Computed values

| Formula | Space group | System | Method | Result |
|---|---|---|---|---|
| Pd6GeSi2 | P-6 | +2% uniaxial strain along [0001] | r2SCAN | unit-cell parameter a 6.505 angstrom; cell parameter along the c axis 3.570 angstrom; crystallographic density D<sub>x</sub> 9.740 g cm⁻³; avg. NN distance r<sub>NN</sub> 2.481 angstrom; min. Pd–1NN distance 2.426 angstrom; d<sub>max</sub> from Pd to its first coordination shell 2.944 angstrom |
| NbW | Cmmm | +0.75% uniaxial strain along [010] | PBEsol | unit-cell parameter a 3.200 angstrom; b-axis length 4.549 angstrom; cell parameter along the c axis 4.523 angstrom; crystallographic density D<sub>x</sub> 13.96 g cm⁻³; avg. NN distance r<sub>NN</sub> 2.770 angstrom; min. W–1NN distance 2.770 angstrom |